Calculated properties

trigonal CsCu3O2 (P-3m1), Mn replacing Cu, sublattice concentration 1/18 by DFT-r2SCAN -> net magnetic moment of the simulation cell (spin only) 4 Bohr magnetons, maximum site-projected spin moment 3.475 Bohr magnetons
trigonal In5GaP2As4 (P3m1), neutral In on the P site (next to 4 In), simulation box of 36 atoms by r²SCAN+rVV10 (remark: doubtful: the moment doesn't fit the electron count, so bands are partly filled on this k-mesh) -> net magnetic moment of the simulation cell (spin only) 1.556 Bohr magnetons, maximum site-projected spin moment 0.221 Bohr magnetons